the aqueous cleavage of the Si-N bond of SiH(OH)2-NHSiH3 (a cluster model of silicon nitride) by OH⁻ (3 further explicit waters, etchant at 1 mol/L, associative path) was studied in LC-ωPBE-D3(BJ)/SMD//B3LYP-D4 (remark: this method missed its lab check; ωB97M-V's Si-N barriers are far below those from measured etch rates), where its activation free energy at 25 °C (largest rise from the reactants or any earlier minimum) equals 45.6 kJ/mol and its log₁₀(k_TST/s⁻¹) per bond (25 °C, [etchant] = 1 M) equals 4.8.
Within ωB97M-V//PBE0-D3(BJ) in PySCF, the gas-phase reaction SnCl(OH)3 → SnCl(OH)2 + OH (remark: not checked against measurements) is found to have a bond dissociation energy at 298 K (as an enthalpy) of 359.3 kJ/mol.
Within rev-vdW-DF2, SiH2N(CH3)2 adsorbed on the Si-terminated HfSi(210) surface (b < c < a) is found to have a net QTAIM charge on the adsorbate of -0.44 e, a ΔΦ (after minus before adsorption) at one adsorbate per 1.07 nm² of -0.74 eV and a highest harmonic vibrational frequency of the adsorbate of 3019 cm^-1.
Within CCSD(T)//PBE0-D3(BJ), the gas-phase reaction Ir(allyl)(chd) → Ir(allyl) + chd (chd: 1,3-cyclohexadiene) (remark: not checked against measurements) is found to have a bond dissociation energy at 298 K (as an enthalpy) of 313.6 kJ/mol.
Nb5N6 [P63/mcm] (r2SCAN structure) was studied in HSE06 + Boltzmann transport with a constant mean free path (remark: the same calculation in r2SCAN missed its lab check), where its apparent charge-carrier density from the modulus of the mean Hall constant at 295 K equals 1.94 ×10²² cm⁻³ and its Hall mobility μ_H at 295 K per nanometer of mean free path equals 1.73 cm²/(V s).
the gas-phase dissociative electron attachment e⁻ + SnH3(NHtBu) → SnH3 + NHtBu⁻ was studied in ωB97M-V//ωB97X-D3(BJ) (remark: not checked against measurements), where its thermodynamic energy threshold E_thr at 0 K equals 2.14 eV.
Within ωB97M-V/SMD//B3LYP-D4 with 12 explicit outer waters plus a DLPNO-CCSD(T) correction found without them, the ionization equilibrium [PtCl3(H2O)]⁻ ⇌ H⁺ + [PtCl3(OH)]²⁻ in water (remark: the same calculation in ωB97M-V/SMD missed its lab check; the method's mean absolute error on like measurements is 1.9 log units) is found to have a pKa value at 25 °C of 10.4.
Within transition-state theory on rev-vdW-DF2//r2SCAN+rVV10, the reaction O-H* + Mo(MeCp)(CO)2(NO) → O-Mo(CO)2(NO)* + MeCpH (Mo(MeCp)(CO)2(NO) = dicarbonyl(methylcyclopentadienyl)(nitrosyl)molybdenum) on TiN(111) with θ(O) = 1 at the next N sites and θ(H) = 1/3 on top of the O (0.93 nm² cell, gas at 10 Pa) (remark: this method missed its lab check on sticking probabilities; the path was followed in a higher electronic state) is found to have an Arrhenius activation energy of the surface reaction starting from the adsorbed state at 250 °C of 1.46 eV, a log10 of the forward rate constant from the adsorbed state (s⁻¹) at 250 °C of -1.8, a log10(k_rev/s⁻¹) at 250 °C of 5.8 and a log10 of the fraction of impinging molecules that react at 250 °C of -13.2.
Within LAK on r2SCAN geometries, an O atom (bonded to 1 In, 1 Ga and 1 Zn; 3.25 Å from the defect) at interstitial H (charge -1; as H on metal; nearest metals Zn at 1.7 Å, Zn at 1.7 Å, Ga at 2.6 Å, Zn at 2.7 Å and Ga at 3.0 Å) in amorphous oxide with a metal composition of In:Ga:Zn = 1:3:6 (remark: such values missed their lab check; a learned potential made the glass; usually not the lowest form at this charge; the sign means little, as η is near 1) is found to have a C_Q (e²qQ/h) of ¹⁷O of 3.94 MHz.
[RuCl2(CO)3]2 + HCOOH thermal ALD of Ru on an Ru(0001) substrate (doses: 10 Pa for 2 s then 100 Pa for 10 s, with 5 s purges) was studied in a mean-field microkinetic model on optB88-vdW//rev-vdW-DF2 (worse than guessing on published processes) (remark: this model missed its lab check; the model has no sink for the precursor's carbon, so any that stays limits growth; no growth of Ru; that may be false, as this functional puts deposition too far uphill), where its net growth per cycle of ruthenium at a deposition temperature of 100 °C equals 0.00 atoms/nm² and its net growth per cycle of ruthenium at a deposition temperature of 200 °C equals 0.022 atoms/nm².
A lattice As atom given an initial recoil energy in GaAs [F-43m, cubic] (bonded to 4 Ga, 144-atom cell at 0 K, kicked about 3° off [100], 52° from pointing at a bonded neighbour, on a line that passes 1.9 Å from the Ga atom 4.3 Å ahead) was studied in r2SCAN molecular dynamics (remark: not checked against measurements; from the kinematics of one head-on collision with a free atom), where its E_min of Xe ions to transfer E_d (any surviving defect) equals 13.5 eV and its electron beam energy threshold for any lasting displacement damage equals 324 keV.
The etch step (*O)SiF3 + H2O(g) + H2O(g) → *OH + H2O(g) + SiF3(OH)(g) (H2O breaking the last Si-O back bond, with a second H2O as the proton's relay; once the site has reacted with 2 HF) on amorphous SiO2 with a surface OH concentration of 4.1 × 10¹⁴ cm⁻² (at the Si that starts bonded to F at 1.56, F at 1.57, F at 1.57 and O at 1.60 Å, whose 1.60 Å bond breaks, 1.45 nm² cell) was studied in transition-state theory on HSE06-D3(BJ)//r2SCAN+rVV10 with a CCSD(T) cluster correction (remark: r2SCAN+rVV10 missed its lab check on barriers; one patch of a glass that a learned potential made; one site of one small amorphous model; the products lie above the transition state; the surface is metastable, as it has a lower form), where its log10 of the rate constant in s⁻¹ for reaction from the adsorbed state at 25 °C equals 2.1, its log10 of the rate constant in s⁻¹ for reaction from the adsorbed state at 250 °C equals 7.3 and its log10 of the rate constant in s⁻¹ for reaction from the adsorbed state at 600 °C equals 10.1.
Within r²SCAN, a H_i-N_i pair in m-HfO2 (net spin 0 μB at charge 0 and 1 μB at charge -1) (remark: one charge is never the lowest (negative U); the host also self-traps holes; from an extrapolated curve; such barriers missed their lab check, and real ones can be far lower) is found to have a Marcus barrier for hole capture in charge state -1 of 0.00 eV.
Within ωB97X-D3(BJ), gaseous RhCp(thf)⁺ (doublet, cation of: (cyclopentadienyl)(tetrahydrofuran)rhodium) is found to have a shortest center-to-ligand Rh-C distance of 2.128 Å, a longest center-to-ligand Rh–C distance of 2.238 Å, a Rh–O separation of 2.084 Å and a ∠Cp–Rh–O of 141 °.
Within LAK on r2SCAN geometries, an O atom (bonded to 1 In and 2 Ga; 2.96 Å from the defect) at an O vacancy holding one H (charge -1; as H on metal; the missing O was bonded to 1 In and 2 Ga; nearest metals Ga at 1.7 Å, In at 1.8 Å, Ga at 2.3 Å, Ga at 3.2 Å and Ga at 3.3 Å) in amorphous In-Ga-Zn oxide (In:Ga:Zn = 1:4:1) (remark: such values missed their lab check; a learned potential made the glass; metals trap two of the electrons, and in HSE06 such forms are almost never as stable as charge +1) is found to have a C_Q (e²qQ/h) of ¹⁷O of 5.08 MHz.
the (312) twin boundary in MnP-type NiSi was studied in r²SCAN (remark: not checked against measurements; a lower structure may exist), where its GBE equals 1.097 J m-2 and its area-normalised excess volume equals 0.09 Å.